Simulation summary

formula & symmetry & functional & largest principal effective mass of holes [m_0] & energy separation to the next band at the valence band maximum [eV] & closest approach in energy of the next band to the lowest conduction band in the vicinity of the CBM [eV] & minimum splitting between the top two valence bands near the VBM [eV] \\
\hline
Na$_{2}$CrAs & No. 63 & r²SCAN+rVV10 & 1.57 & 0.39 & 0.43 & 0.24 \\